Computed values

## Pd2Pt5Nb (I4/mmm)
HSE results
remark: doubtful: it includes the strain energy of another functional's geometry
E_f: -0.5 eV per atom

## CuAgPtCo (Pmm2)
r2SCAN+rVV10 results
E_f: 0.1 eV per atom